monoclinic HfN3Ti2 [C2/m], +0.5% (010) biaxial strain by SCAN => electronic DOS in a window of about ±0.4 eV centered on the Fermi energy 0.385 states/eV per atom
orthorhombic Ag3BiSe4 [Fmm2] by PBEsol => electronic DOS in a window of about ±0.4 eV centered on the Fermi energy 0.581 states/eV per atom
trigonal C2SiTa [P3m1], -1.6% (0001) biaxial strain by PBEsol => electronic DOS in a window of about ±0.4 eV centered on the Fermi energy 0.349 states/eV per atom, strain energy per atom 8.591 meV/atom, half-trace of the in-plane stress tensor (compression negative) -7.048 GPa
ZrTiCo2 [Fm-3m] by r2SCAN => electronic DOS in a window of about ±0.4 eV centered on the Fermi energy 0.621 states/eV per atom, spin polarization P close to the Fermi level 55.35 %, maximum local spin moment 1.451 μB
tetragonal CrHg3 [I4/mmm] by r2SCAN (remark: not the ground state) => electronic DOS in a window of about ±0.4 eV centered on the Fermi energy 0.407 states/eV per atom, frequency of the highest optical mode at Γ in the computed cell 109.5 1/cm, maximum local spin moment 4.337 μB, orbital moment m_orb of the most strongly magnetic element -0.056 μB
Ti3Si2O [C2/m] by r2SCAN+D3(BJ)-ATM => electronic DOS in a window of about ±0.4 eV centered on the Fermi energy 0.579 states/eV per atom
trigonal AgAuCu6In4 [P3m1] by r2SCAN => electronic DOS in a window of about ±0.4 eV centered on the Fermi energy 0.227 states/eV per atom
monoclinic Hf2Ni2Pd2Sb4Ti [Pm], under 8 GPa by SG4 => electronic DOS in a window of about ±0.4 eV centered on the Fermi energy 0.400 states/eV per atom
rhombohedral Mg2Ni9Sc [R-3m] by r2SCAN => electronic DOS in a window of about ±0.4 eV centered on the Fermi energy 0.880 states/eV per atom, spin polarization P close to the Fermi level -37.57 %, maximum local spin moment 0.376 μB
monoclinic CdCu2Se4Sn [C2] by TASK => electronic DOS in a window of about ±0.4 eV centered on the Fermi energy 0.436 states/eV per atom
orthorhombic CoMo2Ti [Imm2], up-up-down-down spin configuration by PBEsol => electronic DOS in a window of about ±0.4 eV centered on the Fermi energy 1.011 states/eV per atom, maximum local spin moment 1.008 μB, energy relative to the state initialized with parallel spins -3.586 meV per Co atom
trigonal Re2Se5Te3W2 [P3m1] by rev-vdW-DF2 => electronic DOS in a window of about ±0.4 eV centered on the Fermi energy 0.485 states/eV per atom, spin polarization P close to the Fermi level 6.77 %, maximum local spin moment 0.485 μB
tetragonal GdSn3 [P4/mmm] by PBEsol+U => electronic DOS in a window of about ±0.4 eV centered on the Fermi energy 0.480 states/eV per atom, maximum local spin moment 6.946 μB
tetragonal CoIr9Ru2 [P4/mmm] by PBEsol+SOC => electronic DOS in a window of about ±0.4 eV centered on the Fermi energy 1.005 states/eV per atom, largest magnitude of the atomic orbital moment μ_L 0.023 μB
monoclinic Mo4SSnTe9 [Cm] by rVV10 => electronic DOS in a window of about ±0.4 eV centered on the Fermi energy 0.442 states/eV per atom
monoclinic Hg3P8Zn [C2/m], +1.5% (100) biaxial strain by r2SCAN+D3(BJ) (remark: doubtful: a label or description may not fit the structure that was computed) => electronic DOS in a window of about ±0.4 eV centered on the Fermi energy 0.158 states/eV per atom, strain energy per atom 2.327 meV/atom, half-trace of the in-plane stress tensor (compression negative) 1.283 GPa
rhombohedral S2V [R-3m] by rev-vdW-DF2 => electronic DOS in a window of about ±0.4 eV centered on the Fermi energy 0.613 states/eV per atom
tetragonal Fe4PtZr5 [P4/mmm], ferromagnetic (110) planes stacked antiferromagnetically by r2SCAN => electronic DOS in a window of about ±0.4 eV centered on the Fermi energy 0.680 states/eV per atom, maximum local spin moment 1.106 μB
orthorhombic Se5Ta [Cmcm], +1% (100) biaxial strain, out-of-plane dimension fixed by mBEEF => electronic DOS in a window of about ±0.4 eV centered on the Fermi energy 0.314 states/eV per atom
tetragonal Cl5CsFTcTl [P4mm] by SCAN+rVV10 => electronic DOS in a window of about ±0.4 eV centered on the Fermi energy 0.856 states/eV per atom
hexagonal Co6Ge4Hf [P-6m2] by vdW-DF2 => electronic DOS in a window of about ±0.4 eV centered on the Fermi energy 0.944 states/eV per atom
orthorhombic CoMnSn [Cmcm] by vdW-DF => electronic DOS in a window of about ±0.4 eV centered on the Fermi energy 0.843 states/eV per atom, spin polarization P close to the Fermi level -27.13 %, maximum local spin moment 3.435 μB
monoclinic CoNb2Ru8Ta [Cm], -1.5% (001) biaxial strain by LDA => electronic DOS in a window of about ±0.4 eV centered on the Fermi energy 1.121 states/eV per atom
CrPt [P4/mmm], -1% uniaxial strain along [001] by LDA => electronic DOS in a window of about ±0.4 eV centered on the Fermi energy 1.047 states/eV per atom, maximum local spin moment 1.572 μB [experimental value: unstrained CrPt (CuAuI type, P4/mmm): ordered moment = 2.24 μB (for Cr, 300 K, atomically ordered)]